| formula | symmetry | system | theory | remark | net magnetic moment μ [μ_B/atom] |
|---|---|---|---|---|---|
| Ti₂Co₃Al | Cmmm, No. 65 | - | GGA-PBEsol | - | 0.29 |
| Sr₂CoTcO₆(100) slab | I4/m, No. 87 | 5.5 Å thick film | HSE06 hybrid DFT | not the ground state | 0.20 |
| TaCo5 | Cmmm | (100) surface, 7.1 Å film | GGA-PBEsol | - | 0.89 |
| TiCr₃Te₈ | R-3m, No. 166 | - | HSE06 hybrid DFT | - | 0.69 |
| Ti2CoCu | P4mm | (110) surface, 8.6 Å film | r2SCAN meta-GGA | doubtful | 0.08 |
| Mg₂MnI₆ | P-31m, No. 162 | two-dimensional crystal, 1 ML | rVV10 | - | 0.56 |
| CrWN₂(11-20) slab | R3m, No. 160 | 7.1 Å thick film | HISS | not the ground state | 1.00 |
| VPd₆Au₂ | C2/m, No. 12 | - | r2SCAN meta-GGA | - | 0.19 |
| CaMnF₆ | Fm-3m, No. 225 | - | r2SCAN meta-GGA | - | 0.38 |
| NiSbO₂(010) slab | C222₁, No. 20 | 8.4 Å thick film | HSE06 hybrid DFT | - | 0.25 |
| FeIr₄Zn | - | thin (110)-oriented layer, ≈8 Å thick, Fe → Mn substitution at the outermost Fe sites | DFT-LDA | - | 0.42 |
| TbCo₂B₂(100) slab | I4/mmm, No. 139 | 3.5 Å thick film | LDA+U | not the ground state | 1.40 |
| Mn₄IrPt₃Sn₄ | P-43m, No. 215 | - | GGA-PBEsol | - | 1.16 |
| MnC₂O₆ | R-3, No. 148 | two-dimensional crystal, 1 ML | r2SCAN meta-GGA | - | 0.33 |
| L12 uranium trialuminide(111) slab | - | 12.2 Å thick film | MS-PBEl | not the ground state; doubtful | 0.59 |
| CoNi4Cu | P4/mmm | - | r2SCAN meta-GGA | - | 0.74 |
| IrCo4 | I4/m | (101) surface, 8.9 Å film | SCAN+rVV10 | - | 1.73 |
| CrMn₂C(110) slab | Cmcm, No. 63 | 5.1 Å thick film | GGA-PBEsol | doubtful | 0.73 |
| thortveitite-type erbium disilicate | - | - | r2SCAN meta-GGA | doubtful: the cell isn't fully relaxed | 0.55 |
| SrCeI₄ | C2/c, No. 15 | - | r2SCAN meta-GGA | - | 0.31 |
| Cs₂UI₆ | Fm-3m, No. 225 | - | GGA-PBEsol | - | 0.22 |
| TbAg2Si2 | I4/mmm | - | GGA-PBEsol | - | 1.17 |
| Mg6MnGa2 | P-62m | (10-10) surface, 6.9 Å film | vdW-DF-cx | not the ground state | 0.41 |
| Y₂MnFe₃Ge₄ | C222, No. 21 | - | GGA-PBEsol | - | 0.50 |